formula & case & functional & remark & result \\
\hline
amorphous multicomponent oxide with In, Ga and Zn cations in a mole ratio of 2:1:1 & O atom (bonded to 3 In and 1 Zn; 2.65 Å from the defect) at an O vacancy holding one H (charge -1; as H on metal; the missing O was bonded to 1 Ga and 2 Zn; nearest metals Zn at 1.6 Å, Ga at 1.6 Å, Zn at 2.6 Å, Zn at 2.7 Å and Zn at 3.4 Å) & HSE06 on r2SCAN geometries & such values missed their lab check; a learned potential made the glass; it may ionize in a larger cell; metals trap two of the electrons, and in HSE06 such forms are almost never as stable as charge +1 & quadrupole coupling C_Q of ¹⁷O 4.08 MHz \\
amorphous indium gallium oxide with an atomic In:Ga ratio of 2:1 & O atom (bonded to 4 In; to 3 In and 1 Ga without the defect; 3.23 Å from the defect) at interstitial H (charge -1; as a hydroxyl; nearest metals In at 2.4 Å, Ga at 2.4 Å, In at 2.6 Å, In at 2.6 Å and In at 3.1 Å) & r2SCAN & such values missed their lab check; a learned potential made the glass; metals trap two of the electrons, and in HSE06 such forms are almost never as stable as charge +1; includes a lasting rearrangement of the glass; the sign means little, as η is near 1 & quadrupole coupling C_Q of ¹⁷O -2.74 MHz; field-gradient asymmetry η 0.97 \\
amorphous multicomponent oxide with In, Ga and Zn cations in a mole ratio of 3:2:1 & O atom (bonded to 2 In and 2 Zn; to 3 In and 1 Zn without the defect; 3.81 Å from the defect) at an O vacancy holding one H (charge -1; as H on metal; the missing O was bonded to 1 In, 1 Ga and 2 Zn; nearest metals Ga at 1.8 Å, Zn at 2.1 Å, In at 2.4 Å, Zn at 2.7 Å and Ga at 3.2 Å) & r2SCAN & such values missed their lab check; a learned potential made the glass; it may ionize in a larger cell; metals trap two of the electrons, and in HSE06 such forms are almost never as stable as charge +1 & quadrupole coupling C_Q of ¹⁷O 2.62 MHz; field-gradient asymmetry η 0.88 \\
amorphous multicomponent oxide with In, Ga and Zn cations in a mole ratio of 2:3:1 & O atom (bonded to 3 In and 1 Ga at 2.11 to 2.26 Å), melt-quench model no. 6, without defects & LAK on r2SCAN geometries & such values missed their lab check; a learned potential made the glass & quadrupole coupling C_Q of ¹⁷O 2.69 MHz \\
amorphous In-Zn oxide (In:Zn = 1:1) & O atom (bonded to 4 In; 3.90 Å from the defect) at an O vacancy holding two H (charge +2; as one H on metal and a hydroxyl; the missing O was bonded to 3 In and 1 Zn; nearest metals Zn at 1.8 Å, In at 2.2 Å, In at 2.3 Å, In at 2.8 Å and In at 3.0 Å) & HSE06 on r2SCAN geometries & such values missed their lab check; a learned potential made the glass; the sign means little, as η is near 1 & quadrupole coupling C_Q of ¹⁷O 1.80 MHz \\
amorphous gallium zinc oxide with an atomic Ga:Zn ratio of 1:5 & O atom (bonded to 2 Ga and 2 Zn; 3.00 Å from the defect) at an O vacancy (charge 0; the missing O was bonded to 1 Ga and 2 Zn; nearest metals Zn at 1.6 Å, Zn at 1.6 Å, Ga at 1.6 Å, Zn at 3.2 Å and Zn at 3.4 Å) & r2SCAN & such values missed their lab check; a learned potential made the glass; the sign means little, as η is near 1 & quadrupole coupling C_Q of ¹⁷O 3.12 MHz; field-gradient asymmetry η 0.98 \\
amorphous In-Ga oxide (In:Ga = 1:1) & O atom (bonded to 2 In and 1 Ga; 2.62 Å from the defect) at an O vacancy holding one H (charge +1; as H on metal; the missing O was bonded to 1 In and 2 Ga; nearest metals Ga at 1.9 Å, In at 2.3 Å, Ga at 2.8 Å, In at 3.5 Å and In at 3.6 Å) & HSE06 on r2SCAN geometries & such values missed their lab check; a learned potential made the glass & quadrupole coupling C_Q of ¹⁷O 5.47 MHz \\
amorphous gallium zinc oxide with an atomic Ga:Zn ratio of 5:1 & O atom (bonded to 2 Ga and 2 Zn; 3.36 Å from the defect) at interstitial H (charge -1; as a hydroxyl; nearest metals Ga at 2.3 Å, Zn at 2.4 Å, Ga at 2.6 Å, Ga at 3.1 Å and Zn at 3.2 Å) & LAK on r2SCAN geometries & such values missed their lab check; a learned potential made the glass; metals trap two of the electrons & quadrupole coupling C_Q of ¹⁷O 2.47 MHz \\
amorphous gallium zinc oxide with an atomic Ga:Zn ratio of 1:2 & O atom (bonded to 2 Ga and 1 Zn; 2.85 Å from the defect) at an O vacancy (charge 0; the missing O was bonded to 3 Ga; nearest metals Ga at 1.4 Å, Ga at 1.7 Å, Ga at 2.4 Å, Zn at 3.4 Å and Zn at 3.7 Å) & LAK on r2SCAN geometries & such values missed their lab check; a learned potential made the glass; includes a lasting rearrangement of the glass & quadrupole coupling C_Q of ¹⁷O 4.95 MHz \\
amorphous indium zinc oxide with an atomic In:Zn ratio of 5:1 & O atom (bonded to 3 In and 1 Zn; 3.27 Å from the defect) at an O vacancy with one H 2.1 Å away (charge -1; as H on metal; the missing O was bonded to 3 In; the metals nearest to the vacant site are In at 1.7 Å, In at 1.8 Å, In at 2.2 Å, In at 3.6 Å and In at 3.9 Å) & HSE06 on r2SCAN geometries & such values missed their lab check; a learned potential made the glass; the structure isn't a minimum in HSE06; metals trap two of the electrons, and in HSE06 such forms are almost never as stable as charge +1 & quadrupole coupling C_Q of ¹⁷O 2.14 MHz \\
amorphous gallium zinc oxide with an atomic Ga:Zn ratio of 2:1 & O atom (neighbours Ga at 1.85 Å (which has 4 O), Ga at 1.87 Å (5 O), Zn at 1.98 Å (4 O); 3.85 Å from the defect) at interstitial H (charge -1; as H on metal; nearest metals Ga at 1.6 Å, Ga at 2.0 Å, Ga at 2.5 Å, Ga at 3.1 Å and Zn at 3.4 Å) & HSE06 on r2SCAN geometries & such values missed their lab check; a learned potential made the glass; usually not the lowest form at this charge & quadrupole coupling C_Q of ¹⁷O 2.84 MHz; field-gradient asymmetry η 0.81 \\
amorphous multicomponent oxide with In, Ga and Zn cations in a mole ratio of 2:1:3 & O atom (bonded to 3 In and 1 Ga; 3.55 Å from the defect) at interstitial H (charge +1; as a hydroxyl; nearest metals In at 2.5 Å, Zn at 2.6 Å, In at 2.6 Å, Zn at 2.7 Å and Zn at 2.8 Å) & r2SCAN & such values missed their lab check; a learned potential made the glass & quadrupole coupling C_Q of ¹⁷O 2.66 MHz; field-gradient asymmetry η 0.75 \\
amorphous multicomponent oxide with In, Ga and Zn cations in a mole ratio of 1:3:6 & O atom (neighbours Zn at 1.90 Å (which has 4 O), Zn at 1.92 Å (4 O), Zn at 1.96 Å (4 O), Zn at 2.34 Å (4 O); 2.35 Å from the defect) at an O vacancy (charge 0; the missing O was bonded to 1 Ga and 3 Zn; nearest metals Zn at 1.5 Å, Ga at 1.6 Å, Zn at 2.0 Å, Zn at 2.7 Å and Zn at 3.5 Å) & r2SCAN & such values missed their lab check; a learned potential made the glass & quadrupole coupling C_Q of ¹⁷O 1.66 MHz; field-gradient asymmetry η 0.52 \\
amorphous indium zinc oxide with an atomic In:Zn ratio of 1:5 & O atom (bonded to 4 Zn; 3.09 Å from the defect) at an O vacancy with one H 2.2 Å away (charge -1; as H on metal; the missing O was bonded to 4 Zn; the metals nearest to the vacant site are Zn at 1.6 Å, Zn at 1.6 Å, Zn at 1.9 Å, Zn at 2.3 Å and Zn at 3.4 Å) & LAK on r2SCAN geometries & such values missed their lab check; a learned potential made the glass; it may ionize in a larger cell; metals trap two of the electrons, and in HSE06 such forms are almost never as stable as charge +1 & quadrupole coupling C_Q of ¹⁷O 1.68 MHz \\
amorphous multicomponent oxide with In, Ga and Zn cations in a mole ratio of 1:2:1 & O atom (bonded to 2 In and 1 Zn at 1.89 to 2.15 Å), melt-quench model no. 6, without defects & LAK on r2SCAN geometries & such values missed their lab check; a learned potential made the glass & quadrupole coupling C_Q of ¹⁷O 5.38 MHz \\
amorphous gallium zinc oxide with an atomic Ga:Zn ratio of 1:1 & O atom (neighbours Ga at 1.87 Å (which has 4 O), Zn at 1.90 Å (3 O), Zn at 1.97 Å (4 O), Zn at 2.15 Å (4 O); 2.75 Å from the defect) at an O vacancy (charge +2; the missing O was bonded to 4 Zn; nearest metals Zn at 2.3 Å, Zn at 2.5 Å, Zn at 2.7 Å, Zn at 2.7 Å and Ga at 3.3 Å) & LAK on r2SCAN geometries & such values missed their lab check; a learned potential made the glass & quadrupole coupling C_Q of ¹⁷O 1.11 MHz; field-gradient asymmetry η 0.01 \\
amorphous indium zinc oxide with an atomic In:Zn ratio of 1:3 & O atom (bonded to 2 In and 2 Zn; 3.88 Å from the defect) at interstitial H (charge -1; as a hydroxyl; nearest metals Zn at 2.4 Å, Zn at 2.4 Å, Zn at 2.7 Å, Zn at 2.8 Å and Zn at 2.9 Å) & HSE06 on r2SCAN geometries & such values missed their lab check; a learned potential made the glass; it may ionize in a larger cell; metals trap two of the electrons, and in HSE06 such forms are almost never as stable as charge +1; includes a lasting rearrangement of the glass & quadrupole coupling C_Q of ¹⁷O 1.14 MHz \\
amorphous In-Ga-Zn oxide (In:Ga:Zn = 1:1:4) & O atom (neighbours Zn at 1.94 Å (which has 5 O), Zn at 2.02 Å (4 O), In at 2.08 Å (5 O), Zn at 2.19 Å (4 O); 2.21 Å from the defect) at an O vacancy with one H 4.2 Å away (charge -1; as H on metal; the missing O was bonded to 1 In and 3 Zn; the metals nearest to the vacant site are Ga at 1.5 Å, In at 1.8 Å, Zn at 2.5 Å, Zn at 2.6 Å and Zn at 3.3 Å) & LAK on r2SCAN geometries & such values missed their lab check; a learned potential made the glass; metals trap two of the electrons, and in HSE06 such forms are almost never as stable as charge +1 & quadrupole coupling C_Q of ¹⁷O 3.43 MHz; field-gradient asymmetry η 0.34 \\
amorphous multicomponent oxide with In, Ga and Zn cations in a mole ratio of 10:1:1 & O atom (bonded to 3 In; 1.93 Å from the defect) at an O vacancy holding two H (charge +2; as one H on metal and a hydroxyl; the missing O was bonded to 3 In and 1 Ga; nearest metals Ga at 1.8 Å, In at 2.2 Å, In at 2.5 Å, In at 2.8 Å and In at 3.6 Å) & HSE06 on r2SCAN geometries & such values missed their lab check; a learned potential made the glass; includes a lasting rearrangement of the glass; the sign means little, as η is near 1 & quadrupole coupling C_Q of ¹⁷O -4.70 MHz \\
amorphous multicomponent oxide with In, Ga and Zn cations in a mole ratio of 3:1:1 & O atom (bonded to 2 In, 1 Ga and 1 Zn; 2.88 Å from the defect) at interstitial H (charge -1; as a hydroxyl; nearest metals Zn at 2.5 Å, Ga at 2.7 Å, In at 2.7 Å, Zn at 2.7 Å and In at 2.9 Å) & LAK on r2SCAN geometries & such values missed their lab check; a learned potential made the glass; it may ionize in a larger cell; metals trap two of the electrons, and in HSE06 such forms are almost never as stable as charge +1 & quadrupole coupling C_Q of ¹⁷O -2.38 MHz \\
amorphous In-Zn oxide (In:Zn = 2:1) & O atom (bonded to 3 In and 1 Zn at 1.98 to 2.34 Å), defect-free, quenched sample 3 & LAK on r2SCAN geometries & such values missed their lab check; a learned potential made the glass & quadrupole coupling C_Q of ¹⁷O -1.76 MHz \\
a-Ga$_2$O$_3$ & O atom (bonded to 3 Ga at 1.84 to 1.92 Å), melt-quench model no. 6, without defects & LAK on r2SCAN geometries & such values missed their lab check; a learned potential made the glass & quadrupole coupling C_Q of ¹⁷O 5.04 MHz \\
amorphous In-Ga oxide (In:Ga = 1:5) & O atom (bonded to 3 Ga at 1.87 to 1.88 Å), defect-free, quenched sample 3 & r2SCAN with semicore states & such values missed their lab check; a learned potential made the glass & quadrupole coupling C_Q of ¹⁷O 6.14 MHz \\
amorphous multicomponent oxide with In, Ga and Zn cations in a mole ratio of 1:3:2 & O atom (bonded to 2 In and 1 Zn; 3.26 Å from the defect) at an O vacancy (charge 0; the missing O was bonded to 1 In and 2 Zn; nearest metals Zn at 1.8 Å, In at 1.8 Å, Zn at 1.8 Å, In at 3.4 Å and In at 3.4 Å) & HSE06 on r2SCAN geometries & such values missed their lab check; a learned potential made the glass & quadrupole coupling C_Q of ¹⁷O 5.74 MHz \\
amorphous In-Ga-Zn oxide (In:Ga:Zn = 1:1:2) & O atom (bonded to 1 In and 3 Zn at 1.93 to 2.14 Å), defect-free, quenched sample 7 & LAK on r2SCAN geometries & such values missed their lab check; a learned potential made the glass & quadrupole coupling C_Q of ¹⁷O 3.07 MHz \\
a-In$_2$O$_3$ & O atom (bonded to 4 In at 2.10 to 2.34 Å) (the lower in coupling of 2 such), melt-quench model no. 6, without defects & r2SCAN with semicore states & such values missed their lab check; a learned potential made the glass & quadrupole coupling C_Q of ¹⁷O -1.54 MHz \\
amorphous indium gallium oxide with an atomic In:Ga ratio of 1:2 & O atom (bonded to 2 In and 2 Ga at 1.82 to 2.29 Å), melt-quench model no. 6, without defects & LAK on r2SCAN geometries & such values missed their lab check; a learned potential made the glass & quadrupole coupling C_Q of ¹⁷O -2.23 MHz \\
low-density amorphous structure of InGaZnO$_4$ at 5.24 grams per cubic centimetre & O atom (bonded to 1 In, 1 Ga and 1 Zn; 3.40 Å from the defect) at an O vacancy with one H 4.2 Å away (charge -1; as H on metal; the missing O was bonded to 2 In and 1 Zn; the metals nearest to the vacant site are In at 1.6 Å, In at 1.8 Å, Zn at 2.2 Å, Zn at 2.6 Å and In at 3.4 Å) & HSE06 on r2SCAN geometries & such values missed their lab check; a learned potential made the glass; metals trap two of the electrons, and in HSE06 such forms are almost never as stable as charge +1 & quadrupole coupling C_Q of ¹⁷O -4.51 MHz \\
amorphous multicomponent oxide with In, Ga and Zn cations in a mole ratio of 1:4:1 & O atom (bonded to 1 In, 2 Ga and 1 Zn at 1.88 to 2.18 Å), melt-quench model no. 8, without defects & LAK on r2SCAN geometries & such values missed their lab check; a learned potential made the glass & quadrupole coupling C_Q of ¹⁷O 1.51 MHz \\
amorphous multicomponent oxide with In, Ga and Zn cations in a mole ratio of 5:1:3 & O atom (bonded to 3 In; to 3 In and 1 Ga without the defect; 3.56 Å from the defect) at interstitial H (charge -1; as a hydroxyl; nearest metals In at 2.3 Å, Zn at 2.5 Å, In at 2.5 Å, In at 2.7 Å and Zn at 3.0 Å) & r2SCAN & such values missed their lab check; a learned potential made the glass; metals trap two of the electrons, and in HSE06 such forms are almost never as stable as charge +1; includes a lasting rearrangement of the glass & quadrupole coupling C_Q of ¹⁷O 4.22 MHz; field-gradient asymmetry η 0.29 \\
amorphous indium zinc oxide with an atomic In:Zn ratio of 1:2 & O atom (of a hydroxyl; neighbours Zn at 1.98 Å (which has 4 O), Zn at 2.07 Å (4 O), Zn at 2.08 Å (4 O); H at 1.003 Å; 1.0 Å from the defect) at interstitial H (charge -1; as a hydroxyl; nearest metals Zn at 2.2 Å, Zn at 2.4 Å, Zn at 2.5 Å, Zn at 2.5 Å and Zn at 2.6 Å) & LAK on r2SCAN geometries & such values missed their lab check; a learned potential made the glass; it may ionize in a larger cell; metals trap two of the electrons, and in HSE06 such forms are almost never as stable as charge +1; includes a lasting rearrangement of the glass & quadrupole coupling C_Q of ¹⁷O -3.97 MHz; field-gradient asymmetry η 0.14 \\
amorphous multicomponent oxide with In, Ga and Zn cations in a mole ratio of 5:1:6 & O atom (bonded to 1 In and 3 Zn; 2.89 Å from the defect) at interstitial H (charge +1; as a hydroxyl; nearest metals In at 2.6 Å, Zn at 2.7 Å, In at 2.8 Å, In at 2.8 Å and Ga at 2.9 Å) & r2SCAN & such values missed their lab check; a learned potential made the glass & quadrupole coupling C_Q of ¹⁷O -1.56 MHz; field-gradient asymmetry η 0.86 \\